Calculated properties

PBEsol on r2SCAN geometries run on additional rhodium atom in the amorphous Sc₂O₃ matrix, charge +1, Fermi level at mid-gap, mean over cells' lowest sites (remark: not checked against measurements; a learned potential made the glass; the glass settled further in some cells) finished: solution energy referenced to bulk Rh = 1.91 eV, dissolution energy with respect to a free Rh atom = -4.76 eV
PBEsol on r2SCAN geometries run on ScAl in Pm-3m, Cd on Sc's site (remark: not checked against measurements) finished: solution energy of Cd relative to bulk Cd and bulk Sc = 1.17 eV
RPBE on r2SCAN geometries run on an extra Mg atom in amorphous Ta40W35Si25, relaxed from the largest voids, mean over sites (remark: not checked against measurements; a learned potential made the glass; the glass settled further at some sites) finished: solution energy referenced to bulk Mg = 2.01 eV
r2SCAN on r2SCAN+rVV10 geometries run on TiO₂ (amorphous), one triplet O2 molecule, at one cell's lowest site, centred 2 Å from the nearest atom of the undisturbed glass, closest contact O to O 2.34 Å (remark: not checked against measurements; a learned potential made the glass; the search can miss sites where the gas takes an electron or reacts) finished: E_sol (vs. free gas, < 0 if bound) = 1.10 eV
r²SCAN run on Au in Fm-3m, interstitial F, most stable site, F next to 4 Au, F taken from F2 gas (remark: not checked against measurements) finished: energy of solution ΔE_sol (ZPE not included) = -0.20 eV, solution energy E_sol including zero-point energy = -0.18 eV
r²SCAN run on Ti2AlC in P63/mmc, interstitial Li (remark: not checked against measurements; a structure wasn't relaxed in its final electronic state) finished: solution energy of Li relative to bulk Li = 1.12 eV
RPBE on rescaled r2SCAN geometries run on Ni2Al3 in P-3m1, Cl trapped at a vacancy of Al, the lowest of the inequivalent Al sites, Cl next to 3 Al and 1 Ni, host Ni displaced off the lattice sites, including the vacancy's formation, Cl taken from Cl2 gas, removed Al referred to the pure element (remark: not checked against measurements) finished: energy of solution ΔE_sol (ZPE not included) = 2.61 eV, solution energy including r2SCAN zero-point energy = 2.63 eV
r²SCAN run on additional nickel atom in the amorphous Y₂O₃ matrix, charge +3, Fermi level at mid-gap, mean over cells' lowest sites (remark: not checked against measurements; a learned potential made the glass; the glass settled further in some cells) finished: solution energy referenced to bulk Ni = 3.06 eV, dissolution energy with respect to a free Ni atom = -1.53 eV
HSE06 on r2SCAN geometries run on additional iridium atom in the amorphous GeSe matrix, charge -1, Fermi level at mid-gap, mean over cells' lowest sites (remark: not checked against measurements; a learned potential made the glass) finished: dissolution energy with respect to a free Ir atom = -7.18 eV
RPBE on r2SCAN geometries run on Ti5Si3 in P63/mcm, Zr on Si's site, rich limits set by the pure elements or spontaneous vacancies, ignoring other compounds (remark: not checked against measurements) finished: heat of solution of bulk zirconium at the Ti-rich limit = 1.96 eV, heat of solution of bulk zirconium at the Si-rich limit = 3.96 eV
RPBE on rescaled r2SCAN geometries run on WSi₂ in I4/mmm, He bound to the Si vacancy, He next to 9 Si and 5 W, including the vacancy's formation, He taken from He gas, removed Si referred to the pure element (remark: not checked against measurements; vacancy energies converge slowly with the cell's size in this crystal) finished: energy of solution ΔE_sol (ZPE not included) = 3.81 eV, solution energy including r2SCAN zero-point energy = 3.91 eV
DD-PBE0 on r2SCAN geometries run on single Y impurity atom in fluorosilicate glass (FSG) (SiOF) with 7% F, charge +1, Fermi level at mid-gap, mean over cells' lowest sites (remark: not checked against measurements; the glass is a bond-switching model) finished: dissolution energy with respect to a free Y atom = -5.69 eV
optB86b-vdW on r2SCAN geometries run on RhAl in Pm3̄m, Mo dopant on a Rh site (remark: not checked against measurements) finished: solution energy of Mo relative to bulk Mo and bulk Rh = 2.06 eV
r²SCAN run on RhSi in Pnma, Cr dopant on a Rh site, rich limits set by the pure elements or spontaneous vacancies, ignoring other compounds (remark: not checked against measurements) finished: heat of solution of bulk chromium at the Rh-rich limit = 1.55 eV, heat of solution of bulk chromium at the Si-rich limit = -0.14 eV
RPBE on rescaled r2SCAN geometries run on OsAl in Pm3̄m, I bound to the Al vacancy, I next to 8 Os and 6 Al, including the vacancy's formation, I taken from HI with release of H2, removed Al referred to the pure element (remark: not checked against measurements) finished: energy of solution ΔE_sol (ZPE not included) = 5.03 eV, solution energy including r2SCAN zero-point energy = 5.06 eV
optB86b-vdW on r2SCAN geometries run on Pd2Si in P-62m, Hf on Si's site, the lowest of the inequivalent sites (remark: not checked against measurements) finished: solution energy of Hf relative to bulk Hf and bulk Si = 0.29 eV
r2SCAN+rVV10 on r2SCAN geometries run on additional molybdenum atom in the amorphous ZrSiO₄ matrix, charge 0, mean over cells' lowest sites (remark: not checked against measurements; a learned potential made the glass) finished: solution energy referenced to bulk Mo = 3.38 eV, dissolution energy with respect to a free Mo atom = -2.61 eV
r²SCAN run on additional platinum atom in the amorphous Ti₃₈B₂₅N₃₇ matrix, relaxed from the largest voids, mean over sites (remark: not checked against measurements; a learned potential made the glass) finished: solution energy referenced to bulk Pt = 0.50 eV
PBEsol on rescaled r2SCAN geometries run on WN in Pm-3m, B trapped at a vacancy of N, B next to 6 W, including the vacancy's formation, B taken from α-rhombohedral B, removed N referred to the pure element (remark: not checked against measurements; a site further from the vacancy may bind it more) finished: energy of solution ΔE_sol (ZPE not included) = 3.01 eV
RPBE on r2SCAN geometries run on IrAl in Pm3̄m, Cr dopant on an Al site (remark: not checked against measurements) finished: solution energy of Cr relative to bulk Cr and bulk Al = 1.61 eV
DD-PBE0 on r2SCAN geometries run on interstitial Mg in amorphous SiOCN containing 11% H, charge +1, Fermi level at mid-gap, mean over cells' lowest sites (remark: not checked against measurements; the glass is a bond-switching model; charge or spin leaves the guest in some cells; the glass settled further in some cells) finished: dissolution energy with respect to a free Mg atom = -1.40 eV
optB86b-vdW on r2SCAN geometries run on Ta₄N₅ in I4/m, Sb at an interstitial site (remark: not checked against measurements; a lower, disordered structure isn't counted; a lower resting form isn't counted; it pushes an atom of Ta off its site) finished: solution energy of Sb relative to bulk Sb = 6.78 eV
r2SCAN+rVV10 on r2SCAN geometries run on an extra Sn atom in amorphous ZrO2, charge +4, Fermi level at mid-gap, mean over cells' lowest sites (remark: not checked against measurements; a learned potential made the glass) finished: solution energy referenced to bulk Sn = -0.64 eV, dissolution energy with respect to a free Sn atom = -4.03 eV
r²SCAN run on ZrN in Fm-3m, La on Zr's site (remark: not checked against measurements) finished: solution energy of La relative to bulk La and bulk Zr = 2.03 eV
RPBE on r2SCAN geometries run on CuAl₂ in I4/mcm, Y dopant on a Cu site (remark: not checked against measurements) finished: solution energy of Y relative to bulk Y and bulk Cu = 2.01 eV
r²SCAN run on Ti2AlN in P63/mmc, Ca on Ti's site (remark: not checked against measurements) finished: solution energy of Ca relative to bulk Ca and bulk Ti = 2.68 eV
optB86b-vdW on r2SCAN geometries run on HfB2 in P6/mmm, Co on Hf's site (remark: not checked against measurements; may not be converged with the cell's size) finished: solution energy of Co relative to bulk Co and bulk Hf = 4.54 eV
HSE06 on r2SCAN geometries run on interstitial Ag in amorphous SiOCN containing 11% H, charge 0, mean over cells' lowest sites (remark: not checked against measurements; the glass is a bond-switching model) finished: dissolution energy with respect to a free Ag atom = -0.19 eV
r²SCAN run on HfN in Fm3̄m, Cl bound to the N vacancy, Cl next to 6 Hf and 12 N, including the vacancy's formation, Cl taken from Cl2 gas, removed N referred to the pure element (remark: not checked against measurements) finished: energy of solution ΔE_sol (ZPE not included) = 5.43 eV, solution energy E_sol including zero-point energy = 5.48 eV
RPBE on rescaled r2SCAN geometries run on Ti in P6₃/mmc, P at a vacancy trap site, P next to 12 Ti, including the vacancy's formation, P taken from P2 gas (remark: not checked against measurements) finished: energy of solution ΔE_sol (ZPE not included) = -2.22 eV, solution energy including r2SCAN zero-point energy = -2.21 eV
HSE06 on r2SCAN geometries run on additional Rh atom in phosphosilicate glass (PSG) containing one P atom for every eight Si atoms, charge -1, Fermi level at mid-gap, mean over cells' lowest sites (remark: not checked against measurements; the glass is a bond-switching model) finished: dissolution energy with respect to a free Rh atom = -0.28 eV
r²SCAN run on VN in P-6m2, Na on V's site (remark: not checked against measurements; a structure wasn't relaxed in its final electronic state) finished: solution energy of Na relative to bulk Na and bulk V = 5.21 eV